{"compound": "tetragonal Ti5Si4(001)/rock-salt KH(110) stack", "method": "r²SCAN+rVV10", "minimum interfacial distance [Å]": 1.90, "interface dipole [eV]": 2.64}
{"compound": "C-type Gd2O3(110)/vacancy-ordered double perovskite Cs2ZrCl6(110) interface", "method": "r²SCAN+rVV10 with HSE06 band edges", "remark": "4f levels left out", "Ev(Gd2O3) - Ev(Cs2ZrCl6) [eV]": 1.91, "Ec(Gd2O3) - Ec(Cs2ZrCl6) [eV]": 2.38}
{"compound": "cubic CdTe(110)/sulvanite-type Cu3TaTe4(110) stack", "method": "r²SCAN+rVV10", "interface separation energy [J/m²]": 0.501, "minimum interfacial distance [Å]": 2.49, "interface dipole [eV]": 0.246}
{"compound": "film of hexagonal MnAs(10-10) on mullite-type Bi2Al4O9(010)", "method": "r²SCAN+rVV10 with HSE06 band edges", "remark": "this method failed a lab check: a barrier's change between two metals on one substrate", "n-type barrier height [eV]": 1.51, "p-type barrier height [eV]": 2.35}
{"compound": "film of bcc Mo(110) on M-LiTa3O8(110)", "method": "r²SCAN+rVV10 with HSE06 band edges", "remark": "this method failed a lab check: a barrier's change between two metals on one substrate", "n-type barrier height [eV]": 0.668, "p-type barrier height [eV]": 4.24}
{"compound": "NaCl-type LiH(100)/cubic Si(100) interface, lattice match 3", "method": "r²SCAN+rVV10 with HSE06 band edges", "Ev(LiH) - Ev(Si) [eV]": -2.03, "Ec(LiH) - Ec(Si) [eV]": 0.816}
{"compound": "fluorite-type PtIn2(111)/cubic Rb2O(111) stack, lattice match 3", "method": "r²SCAN+rVV10", "remark": "this method failed a lab check: work of separation", "interface separation energy [J/m²]": 0.428}
{"compound": "cubic GaP(110)/cubic RuS2(100) stack, lattice match 2", "method": "r²SCAN+rVV10", "interface separation energy [J/m²]": 1.20, "minimum interfacial distance [Å]": 2.25, "interface dipole [eV]": 0.291}
{"compound": "F-43m InSb(111)A on P-3m1 CaMg2N2(0001)", "method": "r²SCAN+rVV10", "interface separation energy [J/m²]": 0.775, "minimum interfacial distance [Å]": 2.31, "interface dipole [eV]": 1.29}
{"compound": "F-43m ZrCoBi(110) on Pa-3 SrN2O6(110)", "method": "r²SCAN+rVV10", "interface separation energy [J/m²]": 1.82, "minimum interfacial distance [Å]": 1.72, "interface dipole [eV]": -0.229}
{"compound": "PtO2 on PbI2", "method": "r²SCAN+rVV10", "binding energy Eb [meV/Å²]": 11.5, "interlayer distance d [Å]": 3.18, "interface dipole [eV]": 0.146}
{"compound": "Nb on Ga2AsSb(110)", "method": "r2SCAN", "γ_int [J/m²]": 0.353}
{"compound": "film of fcc Pd(111) on hexagonal AlN(11-20)", "method": "r²SCAN+rVV10 with HSE06 band edges", "remark": "this method failed a lab check: a barrier's change between two metals on one substrate", "n-type barrier height [eV]": 3.41, "p-type barrier height [eV]": 2.24}
{"compound": "InGaAs (In fraction 0.125)/AlAsP (P fraction 0.875) heterojunction on GaAs(001)", "method": "HSE06 + SOC", "Ec(AlAs0.125P0.875) - Ec(In0.125Ga0.875As) [eV]": -0.130, "Ev(In0.125Ga0.875As) - Ev(AlAs0.125P0.875) [eV]": 0.905, "theoretical energy gap of In0.125Ga0.875As [eV]": 1.09, "theoretical energy gap of AlAs0.125P0.875 [eV]": 1.86}
{"compound": "palmierite-type Sr3V2O8(0001)/hexagonal WSe2(0001) stack", "method": "r²SCAN+rVV10", "interface separation energy [J/m²]": 0.379, "minimum interfacial distance [Å]": 3.32, "interface dipole [eV]": -0.449}
{"compound": "GaSe/HgI2 bilayer", "method": "HSE06 with r²SCAN's spin-orbit shift", "theoretical energy gap of HgI2 [eV]": 2.56, "theoretical energy gap of GaSe [eV]": 2.98}
{"compound": "KNbO3/LaScO3 heterojunction on LaScO3(001)", "method": "a dielectric-dependent hybrid + SOC", "remark": "this method failed a lab check: barrier for electrons", "Ec(LaScO3) - Ec(KNbO3) [eV]": 3.10}
{"compound": "P63mc MoN(10-10) on Pnma SrZrO3(010), fit 2", "method": "r²SCAN+rVV10 with HSE06 band edges", "remark": "this method failed a lab check: a barrier's change between two metals on one substrate", "n-type barrier height [eV]": 1.39, "p-type barrier height [eV]": 3.92}
{"compound": "cubic DyAl3", "space_group": "Pm-3m, cubic", "method": "r2SCAN", "calculated density [g/cm3]": 5.33, "E_compound − E_competing phases [meV/atom]": 16, "electronic density of states at the Fermi level N(EF) [per eV per atom]": 0.27, "expt.": "DyAl3 (phase not stated): density 5.267 g/cm³ (X-ray density)"}
{"compound": "α-Al(100)/orthorhombic Sb2S3(100) stack", "method": "r²SCAN+rVV10", "remark": "this method failed a lab check: work of separation", "interface separation energy [J/m²]": 0.935}
{"compound": "film of L10 MnPt(110) on monoclinic Zn3Mo2O9(001)", "method": "r²SCAN+rVV10 with HSE06 band edges", "remark": "this method failed a lab check: a barrier's change between two metals on one substrate", "n-type barrier height [eV]": 1.28, "p-type barrier height [eV]": 3.12}
{"compound": "Rh2Ir3", "space_group": "I4/mmm", "method": "r2SCAN", "volume per atom [A^3/atom]": 14.0}
{"compound": "ScOBr/PbBi2Te4 bilayer", "method": "HSE06 with r²SCAN's spin-orbit shift", "theoretical energy gap of ScOBr [eV]": 4.83}
{"compound": "tetragonal CuMnAs(100)/tetragonal Bi2O2Se(101) stack", "method": "r²SCAN+rVV10", "minimum interfacial distance [Å]": 1.87, "interface dipole [eV]": 0.591}
{"compound": "Au(001) coating on orthorhombic perovskite-type SrHfO3(001)", "method": "r²SCAN+rVV10 with HSE06 band edges", "n-type barrier height [eV]": 2.79}
{"compound": "α-Al(111)/trigonal CaMg2Bi2(0001) stack", "method": "r²SCAN+rVV10", "remark": "this method failed a lab check: work of separation", "interface separation energy [J/m²]": 0.913}
{"compound": "rhombohedral NaInSe2(01-12)/rhombohedral InSe(0001) stack", "method": "r²SCAN+rVV10", "interface separation energy [J/m²]": 0.196, "minimum interfacial distance [Å]": 3.53, "interface dipole [eV]": 0.0516}
{"compound": "cubic Cu", "space_group": "Im-3m, cubic", "system": "(3 1 0) face", "method": "r2SCAN", "WF [eV]": 4.43, "expt.": "Cu (phase not stated): work function 4.65 eV (polycrystal or average over low-index faces)"}
{"compound": "Pd(111) coating on ilmenite-type ZnTiO3(10−14)", "method": "r²SCAN+rVV10", "equilibrium interfacial distance d0 [Å]": 1.47}
{"compound": "NaCl-type LaBi(100)/tetragonal AlGaAs2(112) [zincblende (110)] stack", "method": "r²SCAN+rVV10", "minimum interfacial distance [Å]": 2.74, "interface dipole [eV]": -0.832}
{"compound": "P-3m1 SrZn2P2(0001) on P63/mmc GaS(0001)", "method": "r²SCAN+rVV10 with HSE06 band edges", "Ev(SrZn2P2) - Ev(GaS) [eV]": 1.44, "Ec(SrZn2P2) - Ec(GaS) [eV]": 0.608}
{"compound": "monolayer GeS on NiAl(110)", "method": "r²SCAN+rVV10", "remark": "the sheet didn't stay whole", "work of adhesion W_adh for rigid separation [J/m²]": 1.14, "monolayer–substrate separation [Å]": 2.44, "work function Φ of the contact [eV]": 4.89, "change in vacuum level upon adsorption of the 2D material [eV]": -0.281}